First-principles data

When the gas-phase dissociative electron attachment e⁻ + SiH2(NsBu2) → SiH(NsBu2) + H⁻ is calculated with B2GP-PLYP-D3(BJ)//ωB97X-D3(BJ) (remark: not checked against measurements), the minimum energy thermochemically required for the reaction at 0 K is 1.61 eV.